First-principles data

| Crystal | Case | Theory | Remark | Energy change on reaction, starting from the free gas and the gas-free glass (negative when favoured) [eV] |
|---|---|---|---|---|
| Si28B6P4O75 model of BPSG with three B and two P for every 14 Si | reaction Si-O + H2O → Si-OH + H-O of one molecule with one Si-O bond, one site selected for low TS energy, d(Si–O) = 1.66 Å, ∠Si–O–P = 123°, attacked Si with 4 O neighbors, leaving O with 1 P and 1 Si | r²SCAN on r²SCAN+rVV10 geometries | the same calculation in r2SCAN+rVV10 missed its lab check on reaction energies; the glass is a bond-switching model; other bonds change too; the molecule splits at another bond first | -0.22 |